{"compound": "Hf8Ti8C7N8", "space_group": "R-3m, rhombohedral", "method": "DFT (PBEsol)", "rigidity modulus [GPa]": 180, "E-modulus [GPa]": 437}
{"compound": "In2Cr3O12", "space_group": "Pbcn, orthorhombic", "method": "r2SCAN meta-GGA", "theoretical density [g/cm3]": 3.47, "formation energy with respect to competing phases [meV per atom]": -61, "energy of cohesion [eV per atom]": 4.69}
{"compound": "Zr3NiSb7", "space_group": "Pnma, orthorhombic", "method": "r2SCAN meta-GGA", "theoretical density [g/cm3]": 7.82, "formation energy with respect to competing phases [meV per atom]": 14, "energy of cohesion [eV per atom]": 4.15, "N(EF) [per eV per atom]": 0.27}
{"compound": "(010) CuSe2O6 surface", "space_group": "Cc, monoclinic", "method": "r2SCAN+U+rVV10", "surface energy σ [J/m^2]": 0.2}
{"compound": "K3Sc3PoSe5", "space_group": "Cm, monoclinic", "method": "r2SCAN meta-GGA", "E_form [eV per atom]": -1.8}
{"compound": "ordered CdTe0.75Se0.25", "space_group": "Pmm2, orthorhombic", "system": "Ag_i defect", "method": "r2SCAN+rVV10", "volume change on inserting one Ag atom [Å³]": 18.6, "change in total magnetic moment of the cell on adding one Ag atom [μ_B]": 0.00}
{"compound": "Ca2Pt(OH)2S2", "space_group": "C2/m, monoclinic", "method": "HSE06 hybrid DFT", "calculated lowest direct bandgap [eV]": 2.92}
{"compound": "Zn3TeS2", "space_group": "Cc, monoclinic", "system": "H_i defect", "method": "r2SCAN, against HSE06's band edges", "donor ionisation energy (EC − ED) [eV]": 1.12, "acceptor level position above Ev [eV]": 1.46, "ionization energy of the deepest defect level, measured from the nearer band edge [eV]": 1.12, "formation energy of H_i⁺ at the VBM [eV]": 0.70}
{"compound": "Tc3Ge", "space_group": "P63/mmc", "system": "(11-20) surface", "method": "r2SCAN meta-GGA", "surface energy σ [J/m^2]": 1.8}
{"compound": "Ni2BeSi2", "space_group": "P-3m1, trigonal", "method": "r2SCAN meta-GGA", "bulk modulus K [GPa]": 187}
{"compound": "LuThSi2", "space_group": "C2/c, monoclinic", "method": "r2SCAN meta-GGA", "calculated band-gap energy [eV]": 0.0}
{"compound": "La8Ga15SbO36", "space_group": "Cm, monoclinic", "method": "HSE06 hybrid DFT", "net magnetization [μ_B/atom]": 0.0}
{"compound": "SnGeO2F4", "space_group": "P2_1/c, monoclinic", "method": "r2SCAN+rVV10", "E_form [eV per atom]": -2.3}
{"compound": "Sc4SiTe3", "space_group": "P2/c, monoclinic", "method": "r2SCAN meta-GGA", "net magnetization [μ_B/atom]": 0.0}
{"compound": "Li4ZnTeO6", "space_group": "C2/c", "system": "(110) surface", "method": "r2SCAN meta-GGA", "surface energy σ [J/m^2]": 0.9}
{"compound": "Be3ScN3", "space_group": "P-31m", "method": "r2SCAN meta-GGA", "theoretical density [g/cm3]": 3.25, "energy of cohesion [eV per atom]": 5.60}